DFT results

Within vdW-DF3-opt2, cubic K3O4Sb (P-43n, no. 218) is found to have a calculated band gap of 2.66 eV.
Within PBEsol, orthorhombic Al2Mn3Si (Cmmm, no. 65) is found to have a shear modulus (Hill average) of 86.29 GPa, a Young's modulus (Hill average) of 220.2 GPa, a Poisson's ratio (Hill average) of 0.276, a longitudinal speed of sound in a polycrystal of 7.042 km/s, a transverse speed of sound in a polycrystal of 3.915 km/s and an elastic Debye temperature of 564.9 K.